DFT results

Hf2Nb2WC5 (hafnium niobium tungsten carbide) (#160), Si dopant on a C site (next to 6 Hf), sublattice concentration 1/20; r2SCAN (remark: doubtful); substitutional energy: 4.1 eV
Zr6FeSb2 (P31m), Ta substituting for Zr (14-fold site), 1 in 18; SevenNet-l3i5 (machine-learned potential); substitutional energy: 0.3 eV
VTiCN (R3m), P substituting for N (next to 6 Ti), 1 in 8; HSE06; substitutional energy: 4.1 eV
BaO2 (barium oxide) (#64), S dopant on an O site (site 1 of 2), sublattice concentration 1/16; SevenNet-l3i5 (machine-learned potential); substitutional energy: 0.7 eV